DFT results

We ran r²SCANh on lorándite TlAsS2 and found that its calculated band gap is 2.46 eV. Experimentally, it has a band gap of 1.8 eV (lorandite).
When cubic Gd3Ga5O12 (Ia-3d) (on the r2SCAN structure) is calculated with B3LYP, the calculated band gap is 5.51 eV. Experiment gives it a band gap of 5.7 eV (garnet, 298 K).